Co2Pt2Ni3(100) surface [C2/m, No. 12] (4.0 Å thick) was studied in HSE12s, where its vacuum work function equals 4.10 eV.
Within DFT-HSE06, Ir2In3(0001) surface [P-3m1, No. 164] (16.5 Å thick) is found to have a DOS within ~0.2 eV of EF of 0.422 states/eV per atom.
Within DFT-HSE06, Heusler VNi2Ga is found to have a calculated band gap of 0.00 eV.
Sn substituting for Ge in BaAl2Ge2 [I4/mmm] (1 in 10) was studied in SOGGA, where its DOS within ~0.4 eV of EF equals 0.256 states/eV per atom.
Ti_{Sc} (12-fold site) in Sc6ZnTe2 [P-62m, No. 189] (1/18 substitution) was studied in DFT-HSE06, where its DOS within ~0.4 eV of EF equals 0.712 states/eV per atom.
Hf_{Zr} in CrB-type ZrAl (1/12 substitution) was studied in optB88-vdW (remark: doubtful: it includes the strain energy of another functional's geometry), where its substitution energy E_sub equals 0.13 eV.
Within DFT (LDA), CaZn3Al(100) surface [I4mm, No. 107] (4.2 Å thick) is found to have a DOS within ~0.2 eV of EF of 0.576 states/eV per atom.
Mg4AlSn(101) surface [P4/mmm, No. 123] (11.6 Å thick) was studied in DFT-r2SCAN, where its vacuum work function equals 3.70 eV.
Within rev-vdW-DF2, an isolated sheet of Pt3SSe2Te3 [Cm, No. 8] (2-layer stack) is found to have a DOS within ~0.2 eV of EF of 0.250 states/eV per atom.
Within HSEsol, neutral Zr_{Ti} (site 2 of 2) in Hf3Zr3Ti2N8 [Cm, No. 8] (periodic cell with 48 atoms) is found to have a DOS within ~0.4 eV of EF of 0.294 states/eV per atom.
ZrRh6Ge4 [P-6m2, No. 187] was studied in DFT (LDA), where its formation energy equals -0.67 eV per atom.
Cl_{Se} (site 6 of 6) in YTlP2Se6 [P2_1, No. 4] (4.17% Cl-doped) was studied in DFT-PBEsol, where its total spin moment per cell equals 1 μB and its highest spin moment of any atom equals 0.140 μB.
Within HSE12s, WTi2VC4(11-20) surface [R3m, No. 160] (6.0 Å thick) (remark: doubtful: it includes the strain energy of another functional's geometry) is found to have a surface energy γ of 3.37 J m⁻².
V4Cr2Mn3(0001) surface [P-3m1, No. 164] (14.9 Å thick) was studied in DFT-r2SCAN, where its surface energy γ equals 3.81 J m⁻².
HfTaGe(001) surface [P4/nmm, No. 129] (14.8 Å thick) was studied in r2SCAN+SOC, where its vacuum work function equals 2.95 eV.
Within DFT-r2SCAN, HgZn4S4Se(100) surface [Imm2, No. 44] (7.8 Å thick) is found to have an ionization potential (IP) of 5.88 eV.